Crystal, Space group, System, Method, Calculated band gap [eV]
WTiO4, "Cmmm, #65", "[010] axis strained by +3%, remaining dimensions unchanged", r2SCAN, 0.00
SnSiO4, "C2, #5", -, LDA, 2.98